First-principles data

At the HSE06 level, CaCo$_{2}$SiPb (space group #107) shows a calculated band gap of 0.00 eV.

According to HSEsol, ordered Sn$_{0.5}$Ge$_{0.25}$Si$_{0.25}$ (space group #5) (+1.2% uniaxial strain along [100]) has a calculated band gap of 0.30 eV.

According to DD-r2SCANH, K2SrGeCl6 (space group R3) has a calculated band gap of 6.48 eV.

At the PBEsol level, NiCu$_{3}$ (space group #12) shows a calculated band gap of 0.00 eV. Experiment gives Cu0.75Ni0.25 (alloy, Fm-3m) a band gap of 0 eV (metallic, no gap).

At the vdW-DF2 level, Mg$_{2}$Y$_{3}$Ag (space group #123) (on the lattice of Mg2Sc3Ag) shows a calculated band gap of 0.00 eV.

At the LDA level, ordered Al$_{0.25}$In$_{0.75}$P$_{0.75}$Sb$_{0.25}$ (space group #6) (-1.2% uniaxial strain along [100]) (remark: doubtful: the gap is so narrow that the bands may be crossed or inverted) shows a calculated band gap of 0.10 eV.

At the HSEsol level, Au2ZnGe (space group Fm-3m) shows a calculated band gap of 0.00 eV.

At the SCAN level, Mn2CoSn (space group F-43m) (-2% biaxial strain in the (111) plane) shows a calculated band gap of 0.00 eV.